First-principles data

| Crystal | Space group | expt. | Functional | Result |
|---|---|---|---|---|
| Hg3 Se1 Te2 | P3m1 | - | LDA | mass density 8.233 g cm⁻³; avg. NN distance r_NN 2.706 angstrom; a-axis length 4.468 angstrom; c-axis lattice parameter 10.92 angstrom; ⟨d⟩ from the Hg site to its 4 NNs 2.735 angstrom |
| Cu1 In1 Te2 | R3m | Cu1 In1 Te2 (chalcopyrite, I-42d): density = 6.1 g/cm³ | PBEsol | mass density 6.136 g cm⁻³; avg. NN distance r_NN 2.615 angstrom; a-axis length 4.347 angstrom; c-axis lattice parameter 21.51 angstrom; ⟨d⟩ from the In site to its 4 NNs 2.822 angstrom |